Simulation summary

Crystal  Space group  System  Theory  Result
SrMg3SnN4  Cm  -  HSE06 hybrid DFT  lattice constant a 12.07 Å; lattice constant b 3.444 Å; lattice constant c 8.523 Å; density 4.398 g/cm³; mean distance to the nearest neighbour 2.117 Å; β of the conventional cell 134.4 °
InGaP2  Cmmm  at 3 GPa  r2SCAN meta-GGA  lattice constant a 9.440 Å; lattice constant b 9.928 Å; lattice constant c 3.967 Å; density 4.404 g/cm³; mean distance to the nearest neighbour 2.382 Å; shortest distance from In to its first shell of neighbours 2.477 Å
ordered HfAs₀.₅P₀.₅  R3m  -  DFT (PBEsol)  lattice constant a 3.644 Å; lattice constant c 19.09 Å; density 10.50 g/cm³; mean distance to the nearest neighbour 2.588 Å
Pt1 Ta1  Cmcm  -  r2SCAN meta-GGA  lattice constant a 2.802 Å; lattice constant b 10.37 Å; lattice constant c 4.572 Å; density 18.81 g/cm³; mean distance to the nearest neighbour 2.723 Å